DFT results

amorphous oxide with a metal composition of In:Ga:Zn = 1:1:4, Ga atom (with a share of the trapped electrons; neighbours O at 1.91, 1.93 and 1.95 Å; nearest metal Zn at 2.52 Å; 2.56 Å from the defect) at interstitial H (charge -1; as a hydroxyl; nearest metals Zn at 2.4 Å, Ga at 2.6 Å, Zn at 2.6 Å, Ga at 2.7 Å and Zn at 2.8 Å) by r2SCAN (remark: a learned potential made the glass; the structure isn't a minimum in HSE06; it may ionize in a larger cell; metals trap two of the electrons, and in HSE06 such forms are almost never as stable as charge +1; includes a lasting rearrangement of the glass) → gain of s electrons in the atom's sphere (relative to the same atom without the defect) 0.13
amorphous oxide with a metal composition of In:Ga:Zn = 1:3:2, Ga atom (with a share of the trapped electrons; neighbours O at 1.86, 1.87 and 1.89 Å; nearest metal In at 2.54 Å; 3.36 Å from the defect) at interstitial H (charge -1; as a hydroxyl; nearest metals Ga at 2.4 Å, Ga at 2.7 Å, Ga at 2.7 Å, In at 2.7 Å and In at 2.8 Å) by r2SCAN (remark: a learned potential made the glass; metals trap two of the electrons, and in HSE06 such forms are almost never as stable as charge +1) → gain of s electrons in the atom's sphere (relative to the same atom without the defect) 0.06
amorphous oxide with a metal composition of In:Ga:Zn = 1:2:1, In atom (with a share of the trapped electrons; neighbours O at 2.13, 2.19 and 2.25 Å; nearest metal Ga at 2.88 Å; 2.83 Å from the defect) at interstitial H (charge -1; as a hydroxyl; nearest metals Ga at 2.4 Å, Ga at 2.4 Å, In at 2.8 Å, Ga at 2.9 Å and Ga at 3.0 Å) by r2SCAN (remark: a learned potential made the glass; it may ionize in a larger cell; metals trap two of the electrons, and in HSE06 such forms are almost never as stable as charge +1; includes a lasting rearrangement of the glass) → gain of s electrons in the atom's sphere (relative to the same atom without the defect) 0.29
amorphous In-Ga-Zn oxide (In:Ga:Zn = 10:1:1), In atom (with a share of the trapped electrons; neighbours O at 2.17, 2.17, 2.21 and 2.22 Å; nearest metal In at 2.96 Å; 1.8 Å from the defect) at an O vacancy holding one H (charge -1; as H on metal; the missing O was bonded to 3 In; nearest metals In at 1.8 Å, In at 2.2 Å, In at 2.2 Å, In at 2.9 Å and In at 3.6 Å) by r2SCAN (remark: a learned potential made the glass; it may ionize in a larger cell; metals trap two of the electrons, and in HSE06 such forms are almost never as stable as charge +1) → gain of s electrons in the atom's sphere (relative to the same atom without the defect) 0.09
amorphous oxide of In and Ga in the atomic ratio 1:1, In atom (with a share of the trapped electrons; neighbours O at 2.18, 2.19, 2.22, 2.31 and 2.49 Å; nearest metal Ga at 2.79 Å; 4.82 Å from the defect) at an O vacancy holding one H (charge -1; as H on metal; the missing O was bonded to 1 In and 2 Ga; nearest metals Ga at 1.7 Å, In at 2.0 Å, Ga at 3.0 Å, Ga at 3.5 Å and Ga at 3.5 Å) by r2SCAN (remark: a learned potential made the glass; it may ionize in a larger cell; metals trap two of the electrons, and in HSE06 such forms are almost never as stable as charge +1; includes a lasting rearrangement of the glass) → gain of s electrons in the atom's sphere (relative to the same atom without the defect) 0.10
amorphous oxide with a metal composition of In:Ga:Zn = 1:4:1, In atom (with a share of the trapped electrons; neighbours O at 2.20, 2.22, 2.26, 2.30 and 2.43 Å; nearest metal Ga at 2.76 Å; 2.92 Å from the defect) at interstitial H (charge -1; as a hydroxyl; nearest metals Ga at 2.4 Å, Zn at 2.4 Å, Ga at 2.5 Å, Ga at 2.5 Å and In at 2.8 Å) by r2SCAN (remark: a learned potential made the glass; metals trap two of the electrons, and in HSE06 such forms are almost never as stable as charge +1) → gain of s electrons in the atom's sphere (relative to the same atom without the defect) 0.09
amorphous oxide of In and Zn in the atomic ratio 1:2, In atom (with a share of the trapped electrons; neighbours O at 2.08, 2.14 and 2.24 Å; nearest metal Zn at 2.46 Å; 3.08 Å from the defect) at an O vacancy holding one H (charge -1; as H on metal; the missing O was bonded to 3 Zn; nearest metals Zn at 1.7 Å, Zn at 1.7 Å, Zn at 2.8 Å, Zn at 3.1 Å and In at 3.1 Å) by r2SCAN (remark: a learned potential made the glass; it may ionize in a larger cell; metals trap two of the electrons, and in HSE06 such forms are almost never as stable as charge +1; includes a lasting rearrangement of the glass) → gain of s electrons in the atom's sphere (relative to the same atom without the defect) 0.19
amorphous oxide with a metal composition of In:Ga:Zn = 1:3:6, Zn atom (with a share of the trapped electrons; neighbours O at 1.96, 2.00 and 2.17 Å; nearest metal Zn at 2.57 Å; 1.63 Å from the defect) at an O vacancy (charge 0; the missing O was bonded to 4 Zn; nearest metals Zn at 1.6 Å, Zn at 1.8 Å, Zn at 1.9 Å, Zn at 2.6 Å and Ga at 3.5 Å) by r2SCAN (remark: a learned potential made the glass) → gain of s electrons in the atom's sphere (relative to the same atom without the defect) 0.07